Within MACE-MPA-0 (machine-learned potential), Pb2TiSnO6 in P4mm (remark: without LO-TO splitting) is found to have a top optical phonon of 740 cm-1. Within GGA-PBEsol, CuAl5 in P-3m1 (remark: without LO-TO splitting) is found to have a top optical phonon of 323 cm-1. TaLaO2Te2 in R-3m, no. 166 was studied in SevenNet-l3i5 (machine-learned potential) (remark: without LO-TO splitting), where its top optical phonon equals 634 cm-1. ordered Sc0.5In0.5N in R-3m, no. 166 (under an applied pressure of 12 GPa) was studied in GGA-PBEsol (remark: without LO-TO splitting), where its top optical phonon equals 623 cm-1.